Computed values

Task: estimate the LAK on r²SCAN geometries result for an O atom (bonded to 1 Ga and 2 Zn; 3.70 Å from the defect) at an O vacancy (charge 0; the missing O was bonded to 1 Ga and 2 Zn; nearest metals Zn at 1.5 Å, Ga at 1.6 Å, Zn at 1.8 Å, Zn at 3.4 Å and In at 3.6 Å) in amorphous In-Ga-Zn oxide (In:Ga:Zn = 1:1:4) (remark: such values missed their lab check; a learned potential made the glass).
Answer: ¹⁷O quadrupole coupling constant (C_Q) 3.76 MHz